Relaxed structures from a DFT study of these cases:
- HfCl4 adsorbed on a full inhibitor layer of (dimethylamino)trimethylsilane (bound by SiMe3(NMe2) + H* → SiC3H9* + C2H7N; 2.8 per nm²) on wurtzite CoO(0001) with 5.7 bridging OH per nm² (a model of cobalt's native oxide)
- the reaction O-[C3H9Si]* + HfCl4 → O-HfCl3* + [C3H9Si]Cl at a full inhibitor layer of (dimethylamino)trimethylsilane (bound by SiMe3(NMe2) + H* → SiC3H9* + C2H7N; 2.8 per nm²) on wurtzite CoO(0001) with 5.7 bridging OH per nm² (a model of cobalt's native oxide)
- the reaction O-H* + HfCl4 → O-HfCl3* + HCl at a full inhibitor layer of (dimethylamino)trimethylsilane (bound by SiMe3(NMe2) + H* → SiC3H9* + C2H7N; 2.8 per nm²) on wurtzite CoO(0001) with 5.7 bridging OH per nm² (a model of cobalt's native oxide)
- the reaction HfCl4 → HfCl3* + Cl* at a full inhibitor layer of (dimethylamino)trimethylsilane (bound by SiMe3(NMe2) + H* → SiC3H9* + C2H7N; 2.8 per nm²) on wurtzite CoO(0001) with 5.7 bridging OH per nm² (a model of cobalt's native oxide)
- HfCl4 adsorbed on a full inhibitor layer of (dimethylamino)trimethylsilane (bound by SiMe3(NMe2) + H* → SiC3H9* + C2H7N; 2.8 per nm²), less one molecule per cell, on wurtzite CoO(0001) with 5.7 bridging OH per nm² (a model of cobalt's native oxide)
- the reaction HfCl4 → HfCl3* + Cl* at a full inhibitor layer of (dimethylamino)trimethylsilane (bound by SiMe3(NMe2) + H* → SiC3H9* + C2H7N; 2.8 per nm²), less one molecule per cell, on wurtzite CoO(0001) with 5.7 bridging OH per nm² (a model of cobalt's native oxide)
- the reaction O-H* + HfCl4 → O-HfCl3* + HCl at a full inhibitor layer of (dimethylamino)trimethylsilane (bound by SiMe3(NMe2) + H* → SiC3H9* + C2H7N; 2.8 per nm²), less one molecule per cell, on wurtzite CoO(0001) with 5.7 bridging OH per nm² (a model of cobalt's native oxide)
- the reaction O-[C3H9Si]* + HfCl4 → O-HfCl3* + [C3H9Si]Cl at a full inhibitor layer of (dimethylamino)trimethylsilane (bound by SiMe3(NMe2) + H* → SiC3H9* + C2H7N; 2.8 per nm²), less one molecule per cell, on wurtzite CoO(0001) with 5.7 bridging OH per nm² (a model of cobalt's native oxide)

They can include metastable forms and reference structures, such as a clean host or a free molecule. Learned potentials proposed many of the starting structures, and made any amorphous part.

A slab (C6Cl3Co48H31HfO56Si2), relaxed in r2SCAN+rVV10 with the first 40 atoms held:
147
Lattice="12.7368 0 0 -6.3684 11.0304 0 0 0 27.5" pbc="T T F"
H 1.754 0.906 6
H 8.122 0.905 6.001
H 0.161 3.662 6
H 6.529 3.664 6.001
H -1.429 6.42 6.001
H 4.937 6.42 6
H -3.023 9.176 6.001
H 3.343 9.177 6.001
O 1.616 0.841 6.953
O 7.983 0.842 6.953
O 4.662 0.851 7.036
O 11.029 0.853 7.035
O 0.023 3.599 6.952
O 3.07 3.609 7.035
O 6.391 3.6 6.953
O 9.437 3.61 7.036
O -1.568 6.356 6.953
O 1.477 6.366 7.035
O 4.799 6.357 6.953
O 7.845 6.368 7.035
O -3.161 9.113 6.953
O -0.115 9.124 7.035
O 3.206 9.114 6.953
O 6.253 9.125 7.036
Co -0.131 1.685 7.573
Co 6.237 1.686 7.574
Co -1.722 4.443 7.574
Co 4.645 4.444 7.574
Co -3.314 7.199 7.574
Co 3.053 7.201 7.574
Co -4.906 9.958 7.574
Co 1.461 9.959 7.574
Co 3.227 1.888 7.74
Co 9.595 1.89 7.74
Co 1.635 4.645 7.739
Co 8.002 4.647 7.74
Co 0.044 7.403 7.741
Co 6.411 7.405 7.739
Co -1.549 10.16 7.74
Co 4.818 10.162 7.739
O -0.088 1.807 9.525
O 6.326 1.841 9.543
O -1.608 4.609 9.494
O 4.705 4.637 9.537
O -3.232 7.355 9.509
O 3.146 7.36 9.548
O -4.818 10.121 9.502
O 1.548 10.084 9.531
O 9.537 1.811 9.7
O 3.211 1.857 9.695
O 1.6 4.596 9.68
O 7.937 4.565 9.686
O 6.381 7.347 9.703
O 0.02 7.376 9.672
O 4.76 10.125 9.711
O -1.594 10.153 9.689
Co 1.552 0.939 10.122
Co -0.033 3.66 10.137
Co -1.619 6.454 10.122
Co -3.223 9.204 10.144
Co 7.891 0.876 10.202
Co 6.267 3.683 10.19
Co 4.722 6.452 10.243
Co 3.121 9.188 10.244
Co 9.582 3.686 10.263
Co 7.984 6.416 10.317
Co 6.378 9.215 10.309
Co 4.782 0.944 10.427
Co 11.124 0.926 10.415
Co 3.178 3.697 10.396
Co 1.582 6.438 10.363
Co -0.023 9.209 10.375
O 1.521 0.865 12.033
O -0.052 3.572 12.049
O -1.623 6.389 12.028
O 6.219 3.721 12.143
O -3.273 9.111 12.051
O 7.932 0.779 12.154
O 9.646 3.71 12.223
O 4.8 6.527 12.211
O 3.163 9.185 12.201
O 3.139 3.67 12.344
O 8.027 6.311 12.304
O 1.495 6.379 12.306
O -0.103 9.162 12.3
O 6.39 9.193 12.287
O 4.794 0.936 12.401
O 11.067 0.928 12.448
Co -1.491 4.641 12.748
Co 0.036 1.82 12.8
Co 6.424 1.878 12.76
Co 9.408 1.87 12.821
Co 7.923 4.446 12.804
Co -3.116 7.345 12.775
Co 3.104 7.322 12.782
Co 6.453 7.334 12.813
Co -4.731 10.143 12.782
Co 4.697 4.654 12.949
Co 1.523 10.015 12.935
Co 4.749 10.054 12.915
Co 3.047 1.786 13.032
Co 1.426 4.515 13.048
Co -0.149 7.287 13.072
Co -1.752 10.038 13.053
O 7.886 2.746 14.002
O 1.411 2.621 14.095
O -1.803 8.163 14.087
O -3.396 10.94 14.078
O -0.235 5.375 14.177
O 4.709 5.255 14.75
O 2.892 7.405 14.769
O 1.519 9.534 14.792
H 2.377 8.281 14.902
H 7.841 2.728 14.963
H -1.919 8.061 15.035
H -3.477 10.896 15.034
H 1.354 2.572 15.053
Cl 7.168 7.221 15.071
H 5.742 0.762 15.196
Cl 4.94 9.625 15.181
H -0.886 2.52 15.339
H 10.349 3.442 15.399
Hf 4.681 6.944 15.518
H 9.16 1.106 15.554
Si -0.495 4.987 15.766
C -1.395 3.342 15.853
H -1.288 10.299 15.872
C 5.822 0.057 16.034
H -2.598 6.296 16.086
H 1.919 4.412 16.157
Si 1.174 10.343 16.167
C 8.773 0.692 16.491
C -1.633 6.221 16.597
C 1.134 4.972 16.674
H -1.182 7.215 16.666
H 1.507 5.994 16.775
H 5.537 0.601 16.94
H -1.554 3.029 16.889
H 9.64 0.32 17.04
H 8.334 1.508 17.075
H 0.503 8.346 17.505
H -1.838 5.901 17.623
C 1.225 9.159 17.609
H 1.034 4.56 17.682
H 2.215 8.707 17.709
Cl 4.458 6.681 17.842
H 1.006 9.676 18.547
